BEEF-vdW on rescaled rev-vdW-DF2 geometries gives subsurface interstitial F under the Ni/Si-terminated NiSi(010) surface (axes b < a < c, 1.7 F atoms/nm², most stable site up to 2.15 Å deep) (remark: the same calculation in rev-vdW-DF2 missed its lab check on pure metals; metastable, as a structure with a displaced host atom lies lower) an absorption energy (F taken from gaseous HF minus ½ H2, negative if exothermic) of 2.39 eV and an energy relative to F on the surface of 3.97 eV.
PBEsol predicts that vacancy-assisted diffusion of substitutional In on Ag sites in 3C-Ag (path: the lowest for long-range travel) (remark: a rival form or path lies close; this method missed its lab check) has a migration barrier at a hydrostatic volume change of -1.5% of 0.771 eV, a migration barrier at a hydrostatic volume change of +1.5% of 0.708 eV, a migration barrier at -2% biaxial strain in the (111) plane in the most favourable orientation of 0.777 eV, a migration barrier at +2% biaxial strain in the (111) plane in the most favourable orientation of 0.666 eV, a migration barrier at -1% strain under uniaxial stress along [100] in the most favourable orientation of 0.715 eV and a migration barrier at +1% strain under uniaxial stress along [100] in the most favourable orientation of 0.685 eV.
r2SCAN+rVV10//rev-vdW-DF2 predicts that Ta(CH3)3Cl2* → Ta(CH3)3Cl* + Cl* on H-precovered, Al-terminated Al3Ta(110) (17.2 H/nm²) (1.4 nm² cell) (remark: the same calculation in rev-vdW-DF2 missed its lab check on clean surfaces' barriers; the barrier may be too high, as the path starts above the reactants' lowest state; the surface itself rearranges; the layer rearranges into a higher form than its reference, and a lower one may exist; the search may have missed a lower arrangement of the layer; may include a further rebuilding of the surface; any barrier to entering the layer is left out) has an energy of the transition state relative to the gas-phase reactant of 0.09 eV.
ωB97M-V/SMD//B3LYP-D4 gives the aqueous cleavage of the Ga-O bond of [Ga(OH)3-OSi(OH)3]⁻ (a cluster model of a silicate of Ga) by H2O2 (keeping its O-O bond) (3 further explicit waters, etchant at 1 mol/L, a path on which the metal first binds the new group) (remark: this method missed its lab check; includes the metal's uptake of water; the metal may hold too few waters; forms with a further bridge, which can be much lower, were left out) a Gibbs energy of the first transition state relative to the separated reactants (Ga-O forms and H transfer, 25 °C) of 43.9 kJ/mol.
HSE06 predicts that a B–F defect pair (B_Si–F_i) in zinc blende Si0.5Ge0.5 (an ordered alloy, charge -1, spin 1/2, about C3v symmetry, nucleus: F with 1 B at 1.43 Å, part of the defect, 2.2 Å from the atom with the most spin) (remark: this charge is never the stable one; probably depends on the cell's size; in a test radical the isotropic part was over 25% off the all-electron value) has a principal ¹⁹F hyperfine value (smallest in size) of 404 MHz, a principal ¹⁹F hyperfine value (middle in size) of 404 MHz, a principal ¹⁹F hyperfine value (largest in size) of 457 MHz and a core-polarization part of the isotropic ¹⁹F hyperfine coupling of -4.21 MHz.
PBEsol gives (Zn, Ta) co-doped CaTiO3 perovskite (1 Zn and 2 Ta on Ti sites per 8 f.u.) (lowest arrangement found, stress-free, space group P1, pseudocubic axes a ≤ b ≤ c) (remark: not checked against measurements; includes local shifts around the defects) a mean polar displacement of Ti along a of 0.026 Å, a mean polar displacement of Ti along b of 0.010 Å and a mean polar displacement of Ti along c of 0.047 Å.
r2SCAN+rVV10 gives the reaction 1/2 S2(g) → S(surface) on S-covered Mo(211) at a coverage of 12.4 S atoms/nm², starting from the clean surface (0.97 nm² cell) (remark: this method missed its lab check; a rebuilt layer, which a real surface needn't reach; r2SCAN+rVV10's magnetism here may be an artefact) a mean reaction energy (from zero up to this coverage) of -2.94 eV and a mean reaction energy (from 8.3 per nm² up to this coverage) of -1.84 eV.
rev-vdW-DF2 predicts that the elementary step Ru(acac)3* → Ru(CH3C(O)CHC(CH2)O)(acac)2* + H* on Ru(0001) with 5.0 CH3 nm⁻² preadsorbed (1.59 nm² cell, acac: acetylacetonate) (remark: this method missed its lab check on clean surfaces' barriers) has an activation barrier from the adsorbed reactant of 0.19 eV and an energy of the transition state less that on the clean surface, both relative to the gas of 2.11 eV.
DD-r2SCAN gives S on N's site next to a vacancy of Ga in wurtzite GaN (P63mc) (in its lowest form at each charge) (remark: the spin is unsure; its two charges lie on unlike sites or axes; not checked against measurements) a transition level above valence band (+1/0) of 1.45 eV, a pressure coefficient of the transition level's height above the valence band (+1/0) of -7 meV/GPa and a pressure coefficient of the transition level's depth below the conduction band (+1/0) of 44 meV/GPa.
RPBE on r2SCAN geometries gives vacancy-assisted Fe migration in hexagonal WC (P-6m2) (on C's site, paired with a vacancy of C) (remark: not checked against measurements; an upper bound; a lower path may be missing; activation energies built on it missed their lab check) a migration barrier (within the (001) plane) of 3.19 eV and a top of the highest hop in which the guest moves (above the lowest guest-vacancy pair) of 1.44 eV.
r2SCAN predicts that an O atom (bonded to 2 In and 1 Ga; 3.19 Å from the defect) at interstitial H (charge -1; as H on metal; nearest metals In at 1.9 Å, In at 1.9 Å, Ga at 2.6 Å, In at 3.2 Å and Ga at 3.3 Å) in amorphous In-Ga oxide (In:Ga = 2:1) (remark: not checked against measurements; a learned potential made the glass; usually not the lowest form at this charge; includes a lasting rearrangement of the glass; without the cell's charged background, about 0.2 eV higher per unit of positive charge; with the core hole its sign may differ) has an initial-state O 1s binding-energy shift (relative to its element's mean in the defect-free film) of -0.49 eV and an initial-state O 1s binding-energy shift (relative to the same atom without the defect) of -0.09 eV.
optB86b-vdW on r2SCAN geometries predicts that dissolved Cd in ZrSi2 (Cmcm) (rich limits set by the pure elements or spontaneous vacancies, ignoring other compounds) (remark: not checked against measurements) has an equilibrium activation energy of diffusion as an interstitial, from its most stable site (Zr-rich) of 5.11 eV and an equilibrium activation energy of diffusion as an interstitial, from its most stable site (Si-rich) of 4.10 eV.
r2SCAN gives β-Ga2O3 (C2/m) with Pb on 8.33% of the Ga sites (3.2×10²¹ cm⁻³) (periodic array of neutral dopants, site beside 6 O, at the undoped r2SCAN lattice, site symmetry m, no spin-orbit coupling) (remark: not checked against measurements; its carriers are neither clearly free nor bound; the conduction band edge is ill-defined) a shift on doping of the lowest level into which the conduction band edge splits (majority spin) of -1.374 eV, a spectral weight of the lowest level into which the conduction band edge splits (majority spin) of 58 %, a shift on doping of the second-lowest level into which the conduction band edge splits (majority spin) of 1.059 eV and a spectral weight of the second-lowest level into which the conduction band edge splits (majority spin) of 39 %.
r2SCAN predicts that a Zn atom (bonded to 4 O at 1.92 to 2.05 Å) in amorphous ternary oxide containing gallium and zinc in a mole ratio of 2 to 1 (defect-free, quenched sample 4) (remark: such values missed their lab check; a learned potential made the glass) has a quadrupole coupling C_Q of ⁶⁷Zn of -10.4 MHz and a field-gradient asymmetry η of 0.69.
r2SCAN+rVV10 predicts that a cluster of 2 rhodium atoms on hydroxylated monoclinic HfO2(-111) with terminal and bridging OH densities of 2.3 and 2.3 per nm² (unreacted with the surface) (remark: this method missed its lab check; rests on an intact structure that is metastable against reacting with the surface) has an energy of the heaped or upright form less the flat-lying form of 1.23 eV.
PBEsol on HSE06 geometries predicts that B on N's site next to Mg on B's site in h-BN (P63/mmc) (at the measured lattice, charge 0, spin 1/2, about C1 symmetry, nucleus: B with 2 N at 1.42 to 1.47 Å and 1 B at 1.61 Å, 1.61 Å from the atom with the most spin, mean of 2 alike) has an isotropic ¹¹B hyperfine coupling a of -16.4 MHz, an axial ¹¹B hyperfine coupling b (A∥ = a + 2b) of 3.39 MHz, a quadrupole coupling eQVzz/h of ¹¹B of 3.71 MHz and a net spin on the atom (in its Voronoi cell) of 0.065 electrons.
HSE06 gives N on O's site next to Zn on In's site in bixbyite In2O3 (Ia-3) (charge +2, spin 1, on the In site with 6 O at a mean 2.19 Å, about C1 symmetry, nucleus: O with 4 In at 2.15 to 2.24 Å, 2.98 Å from the atom with the most spin) a net p spin on the atom (in its PAW sphere) of 0.020 electrons.
r2SCAN on HSE06 geometries gives Tc replacing Zr (Tc_Zr) in m-ZrO2 (charge +2, spin 1/2, about C1 symmetry) a net spin on all the O atoms of 0.20 electrons, a net spin on all the Tc atoms of 0.78 electrons and a net spin on all the Zr atoms of 0.02 electrons.
PBEsol on rescaled r2SCAN geometries gives a freestanding nanowire (growth direction [110], diameter 0.46 nm) of cubic AlNb3 (Pm-3n) (7 atoms per repeat, as Al2Nb5, 300 K, current along the wire) (remark: not checked against measurements) a ballistic conductance of 1.19 G₀, a ballistic conductance per cross-sectional area of 0.558 ×10¹⁵ S/m², a ratio to the bulk's ballistic conductance per area of 0.562, a ratio to the bulk's conductivity (at the same constant relaxation time) of 0.511 and a share of the ballistic conductance in the majority spin channel of 59 %.
r2SCAN with half a core hole predicts that an O atom (neighbours In at 2.12 Å (which has 5 O), In at 2.18 Å (6 O), In at 2.22 Å (5 O), In at 2.23 Å (6 O); 2.38 Å from the defect) at an O vacancy (charge +2; the missing O was bonded to 3 In and 1 Zn; nearest metals Zn at 1.9 Å, In at 2.1 Å, In at 2.4 Å, In at 2.9 Å and In at 3.3 Å) in amorphous ternary oxide containing indium and zinc in a mole ratio of 2 to 1 (remark: such values missed their lab check; a learned potential made the glass; includes a lasting rearrangement of the glass) has a shift of the onset of the O K-edge absorption (relative to the same atom without the defect) of 0.43 eV and a shift of the centroid of the O K-edge absorption (relative to the same atom without the defect) of -0.19 eV.
HISS predicts that an O vacancy near the interface of orthorhombic Hf0.5Zr0.5O2(100) on amorphous Al2O3 (0.7 Å into the amorphous Al2O3 from interface 1, at a site bonded to 2 Al + 1 Hf) (remark: one site in one model; a lower structure may be missing; the same calculation in HSE06 missed its lab check) has a transition level above valence band of orthorhombic Hf0.5Zr0.5O2 (+2/+1) of 5.10 eV.
r2SCAN molecular dynamics gives one impact of a neutral 50 eV Ar atom on clean (100) surface of MgO (incident along the normal, aimed at a point 0.1 Å from the highest Mg atom, on a line that passes 0.10 Å from Mg at the top and 0.09 Å from O 2.1 Å below the top, slab at 0 K, depths below the host's highest atom, negative above it) (remark: one trajectory, not a mean) a gain in potential energy (at 28 fs) of 22.29 eV, a gain in potential energy (at 69.4 fs) of 28.30 eV, a gain in potential energy (at 112.9 fs) of 18.61 eV, a gain in potential energy (at 148.3 fs) of 15.98 eV, a gain in potential energy (at 165.2 fs) of 18.92 eV and a gain in potential energy (at 200.7 fs) of 17.55 eV.
optB88-vdW on rev-vdW-DF2 geometries gives an ordered monolayer of the thiol C11H25NS (R-SH → RS* + ½ H2, R = 11-aminoundecyl) on bare RuAl(110) (remark: this kind of calculation missed its lab check; r2SCAN+rVV10's magnetism here may be an artefact) a packing density with the lowest energy per molecule (out of 3.19, 3.99 and 5.32) of 3.99 molecules/nm².
optB88-vdW//rev-vdW-DF2 predicts that the reaction TiCpCl3* → Ti(cyclo[CCHCHCHCH])Cl3* + H* on Si-terminated C54-TiSi2(111) precovered with 3.7 N(CH3)2 per nm² (1.36 nm² cell) (remark: the same calculation in rev-vdW-DF2 missed its lab check on clean surfaces' barriers; the layer rearranges into a higher form than its reference, and a lower one may exist) has an activation barrier from the adsorbed reactant of 2.02 eV, an energy of the transition state relative to the gas-phase reactant of 1.17 eV and an energy of the transition state less that on the clean surface, both relative to the gas of 0.84 eV.